{"formula": "K3OBr", "sg": "P4/mbm", "case": "Vac_Br⁰, cell size N_atoms = 30", "xc": "evGW@r2SCAN", "remark": "doubtful", "theoretical maximum bandgap in the neighbourhood of the Fermi energy [eV]": 1.827}
{"formula": "ZnAuHf4C2", "sg": "P-6m2", "case": "O_C, site fraction 1/8", "xc": "r2SCAN+D3(BJ)-ATM", "DOS near EF (about ±0.4 eV) [states/eV per atom]": 0.509}